Computed values

| Crystal | Symmetry | Theory | Electron mass 3° off the ab-plane normal [mₑ] | Electron effective mass me* along the b direction [mₑ] | me* at 3° from a [mₑ] |
|---|---|---|---|---|---|
| β-glycine (C2H5O2N) | P21 | r2SCAN+rVV10 | 2.1 | 5.2 | 7.7 |